Simulation summary

1. ordered Zn$_2$Sn$_{0.125}$Si$_{0.875}$O$_5$ [Cm]: hybrid DFT (HSE06) calculated band gap with spin-orbit coupling 3.97 eV
2. Al16SbAs15S48 [Cm]: hybrid DFT (HSE06) calculated band gap with spin-orbit coupling 1.86 eV
3. Cs3GeSe3 [C2/m]: hybrid DFT (HSE06) calculated band gap with spin-orbit coupling 2.49 eV
4. Tl$_{23}$CuMg$_4$Cl$_{32}$ [Cmmm]: HSEsol calculated band gap with spin-orbit coupling 2.71 eV, density 5.10 g/cm³, energy above competing phases 25 meV/atom
5. Sn$_{16}$Sb(BF$_4$)$_7$F$_{28}$ [Cm]: hybrid DFT (HSE06) calculated band gap with spin-orbit coupling 4.62 eV
6. BiSb$_{15}$Br$_{48}$ [Cm]: HSE06+D3 calculated band gap with spin-orbit coupling 3.33 eV, density 4.77 g/cm³, energy above competing phases 10 meV/atom
7. Ni16SnSi15O48 [P1]: r2SCAN+U calculated band gap with spin-orbit coupling 3.49 eV
8. PbCd$_{23}$Be$_6$Se$_{30}$ [P1]: HSEsol calculated band gap with spin-orbit coupling 1.34 eV, density 5.68 g/cm³, energy above competing phases 34 meV/atom